First-principles data

Within TPSS, InGaTeSe in P2/m (remark: doubtful: it includes the strain energy of another functional's geometry) is found to have an energy of mixing from InGaTe2 and InGaSe2 in the P2/m structure of 29.49 meV/atom.

Within LDA, In3Ga3Te5Se in Pm (remark: doubtful: it includes the strain energy of another functional's geometry) is found to have an energy of mixing from InGaTe2 and InGaSe2 in the P2/m structure of 10.89 meV/atom.